Calculated properties

PBE+D3(BJ)-ATM+SOC run on ordered In₀.₂₅Ga₀.₇₅Se₀.₂₅S₀.₇₅ (space group P3m1), In_Ga⁰ defect (site 1 of 3), supercell of 32 atoms finished: calculated largest energy gap near the Fermi level = 1.102 eV, calculated ε(lowest unoccupied) − ε(highest occupied) = 1.102 eV
HSE06@PBE run on ordered NaLiTe₀.₅Se₀.₅ (space group R3m), (112̄0) slab, 7.1 Å thin film finished: calculated electronic band gap = 2.95 eV
DFT-PBEsol run on In2GaAl2As5 (space group R3m) finished: Voigt–Reuss–Hill shear modulus = 33.46 GPa, Young's modulus (Voigt–Reuss–Hill average) = 85.44 GPa, C11 = 114.2 GPa, C12 = 41.07 GPa, C13 = 34.89 GPa
DFT-PBEsol run on hexagonal nickel selenide (space group P6₃/mmc), Co_Ni defect, 1-in-16 replacement finished: a-axis lattice constant = 3.643 Å, unit cell dimension c = 5.109 Å, mean dopant-site bond length (CN = 8) = 2.464 Å, volumetric strain based on volume per atom = -0.333 %
DFT-r2SCAN run on vacancy-ordered double perovskite rubidium hexabromostannate (space group Fm3̄m), (111) slab, 18.4 Å thin film finished: E_surf = 0.07 J m-2
MACE-MPA-0 (machine-learned potential) run on Si₂GeO₆ (space group C222) (remark: doubtful: the cell and its end members may not have kept one structure) finished: mixing enthalpy with respect to P6222 SiO₂ and P6222 GeO₂ = 4.013 meV per atom
DFT-r2SCAN run on MoSeTe (space group P3̄m1), nanosheet, 2 ML finished: calculated electronic band gap = 1.25 eV
DFT-PBEsol run on LiKTe (space group P4/nmm), biaxially strained by +1.5% in the (001) plane finished: calculated largest energy gap near the Fermi level = 2.454 eV, calculated ε(lowest unoccupied) − ε(highest occupied) = 2.454 eV
DFT-PBEsol run on Ge3Si3N8 (space group R3), neutral N vacancy (next to 3 Ge), 28-atom cell finished: total magnetic moment per cell = 0.926 μ_B, largest local spin magnetic moment μ_spin = 0.113 μ_B
DFT-r2SCAN run on RhThSi₃ (space group I4mm), (100) slab, 6.4 Å thin film finished: average nearest-neighbor distance = 2.502 Å, slab thickness between the outermost nuclei = 4.409 Å, minimum nearest-neighbour distance = 2.261 Å
DFT-PBEsol run on zinc-blende AlP (space group F-43m), (110) surface, 7.7 Å film finished: electron affinity (EA) = 4.46 eV
DFT-r2SCAN run on ordered In₀.₂Al₀.₈P₀.₆As₀.₄ (space group Cm), Al_As⁰ defect (site 1 of 2), supercell of 30 atoms finished: average outward displacement of the defect's nearest neighbors = 0.093 Å, maximum atomic displacement in the host lattice = 0.150 Å
DFT-PBE run on ordered ZnS₀.₅Se₀.₅ (space group P3m1) finished: calculated direct gap Eg,dir = 1.327 eV
PBE+D3 run on Te5Se (space group P2), (100) surface, 5.8 Å film finished: E_surf = 0.47 J m-2
DFT-r2SCAN run on InSb (indium antimonide), slab cut parallel to the (110) plane, ~9 Å thick, outermost Sb replaced by P finished: ionization energy = 5.04 eV
MACE-MPA-0 (machine-learned potential) run on Ca₂SnO₄ (calcium orthostannate) (space group Pbam), (010) slab, 14.5 Å thin film finished: E_surf = 1.30 J m-2
DFT-PBE run on infinite-layer CuCaO₂, Sr_Ca defect, 1-in-8 replacement finished: DOS near EF (about ±0.4 eV) = 0.193 states/eV per atom
r²SCAN+SOC run on ordered Hf₀.₆Ti₀.₄N (space group R3̄m), V_Hf⁰ defect (site 2 of 2), supercell of 40 atoms finished: DOS near EF (about ±0.4 eV) = 0.336 states/eV per atom
r²SCAN+rVV10 run on GeBi₂Se₂Te₂ (space group R3m), nanosheet, 2 ML (remark: doubtful: the gap is so narrow that the bands may be crossed or inverted) finished: calculated direct gap Eg,dir = 0.117 eV
HSE06@PBE run on HfSSe (space group C2/m), nanosheet, 5 ML finished: electron affinity (EA) = 4.81 eV
DFT-PBE run on ZrMo₂O₈ (zirconium molybdate), Nb_Mo defect in a sheet, dopant: Nb, 16.7% finished: separation of the outermost nuclei along the surface normal = 7.136 Å, mean dopant-site bond length (CN = 4) = 1.855 Å, per-atom area change ΔA/A0 = 0.502 %
DFT-PBE run on PtCoGe₂ (space group Pmn2₁), (100) slab, 7.2 Å thin film finished: E_surf = 1.45 J m-2
WC run on Ba₂Te₃ (space group I4₁md), (110) slab, 7.0 Å thin film finished: ionization energy = 4.04 eV
DFT-PBEsol run on ordered In₀.₅Ga₀.₅AlO₃ (space group P3̄m1), (101̄0) slab, 5.5 Å thin film finished: average nearest-neighbor distance = 1.865 Å, slab thickness between the outermost nuclei = 4.760 Å, minimum nearest-neighbour distance = 1.723 Å